Within HSE06, Ni2ZnSn2Pb2 (Cm) is found to have a volume of 21 Å³ per atom.
Within PET-OMAD-S (machine-learned potential), Pb_Al in SrScPd2Al (I-4m2) (1 in every 5 substituted) is found to have a substitution energy of 0.5 eV.
In_Sb^0 in Au4InSb (P2/c) (supercell size: 24 atoms) was studied in HSE06, where its density of states within about 0.4 eV of the Fermi level equals 0.302 states/eV per atom.
The (100) surface of HfTiN2 (C2/m) (13.9 Å film) was studied in LDA, where its work function equals 3.2 eV.
A slab model of the (010) surface of MnFe3Co (thickness: approx. 8 Å, indexing: ordered cell, substitution: Ni for outermost Mn) was studied in PBEsol, where its net moment equals 2.0 μB per atom.
The (11-20) surface of LaYSeS (R3m) (16.1 Å film) was studied in HSE06, where its calculated band gap equals 0.0 eV.
Within HSE06, Fr2Zn2Te3 (C2/m) is found to have a lattice constant a of 15.19 Å, a lattice constant b of 4.545 Å, a lattice constant c of 9.665 Å, a density of 5.761 g/cm³, a mean distance to the nearest neighbour of 2.970 Å and a β of the conventional cell of 124.0 °.
The (11-20) surface of Mg6Y2Zr (P6/mmm) (8.9 Å film) was studied in LDA, where its density of states within about 0.2 eV of the Fermi level equals 1.236 states/eV per atom.